HSE06@PBE predicts that tetragonal PbGeC2 in P-4m2 (-1% axial strain in the [110] direction) has a computed minimum direct energy gap of 1.122 eV.